Relaxed structures from a DFT study of the aqueous cleavage of the Si-O bond of Si(CH3)2(OH)-OH (a cluster model of a low-k organosilicate) by OH⁻; 3 further explicit waters

They can include metastable forms and fragments. Learned potentials proposed many of the starting structures.

The reactants' complex (2 C, 15 H, 6 O and 1 Si atoms, charge -1, singlet), relaxed in B3LYP-D4 in a continuum of water:
24
pbc="F F F"
C -2.062 -1.128 0.781
Si -0.916 -0.173 -0.352
C -1.226 -0.676 -2.126
O 0.632 -0.366 0.084
O -1.341 1.452 -0.251
O 0.684 2.885 1.159
O 1.792 -2.685 -0.339
O 1.088 0.469 2.537
O 2.265 1.524 -0.727
H -1.921 -0.82 1.831
H -1.864 -2.211 0.717
H -3.12 -0.961 0.517
H -2.272 -0.486 -2.42
H -1.027 -1.751 -2.266
H -0.572 -0.116 -2.815
H 0.79 2.165 1.821
H -0.717 2.015 0.259
H 1.302 2.603 0.446
H 2.139 -2.638 -1.241
H 1.34 -1.795 -0.192
H 0.371 0.139 3.098
H 0.906 0.081 1.621
H 1.646 0.762 -0.481
H 2.081 1.709 -1.66

The products' complex (2 C, 15 H, 6 O and 1 Si atoms, charge -1, singlet), relaxed in B3LYP-D4 in a continuum of water:
24
pbc="F F F"
C -0.074 1.382 2.297
Si -0.369 0.696 0.585
C -0.444 2.078 -0.678
O -1.891 -0.012 0.673
O -2.473 -1.373 -1.7
O 1.258 -2.397 1.786
O 3.17 0.437 -0.464
O 0.751 -0.394 0.159
O 0.204 -1.771 -1.979
H -0.056 0.576 3.049
H 0.895 1.906 2.342
H -0.86 2.1 2.586
H -0.702 1.682 -1.675
H -1.199 2.836 -0.408
H 0.532 2.586 -0.763
H -2.181 -0.47 -0.149
H -2.758 -0.776 -2.408
H -1.519 -1.567 -1.895
H 3.131 0.659 -1.405
H 2.235 0.136 -0.234
H 0.396 -2.754 2.043
H 1.042 -1.623 1.175
H 0.46 -2.687 -1.797
H 0.451 -1.25 -1.14

An intermediate (2 C, 15 H, 6 O and 1 Si atoms, charge -1, singlet), relaxed in B3LYP-D4 in a continuum of water:
24
pbc="F F F"
C -2.153 0.297 -1.729
Si -0.723 0.006 -0.532
C -0.444 1.322 0.804
O 0.528 0.835 -1.583
O -1.695 -1.049 0.653
O 0.201 -1.442 -0.782
O 0.106 -1.749 2.609
O 2.821 1.292 -0.289
O 2.415 -1.264 0.839
H -3.142 0.128 -1.275
H -2.127 1.321 -2.136
H -2.062 -0.392 -2.587
H 0.323 0.982 1.519
H -0.109 2.284 0.389
H -1.365 1.496 1.385
H 0.757 0.308 -2.362
H -2.43 -0.562 1.049
H -0.251 -2.206 -0.395
H 0.95 -1.548 2.161
H -0.583 -1.5 1.938
H 2.657 2.049 0.293
H 1.958 1.156 -0.783
H 2.69 -0.348 0.617
H 1.68 -1.416 0.197
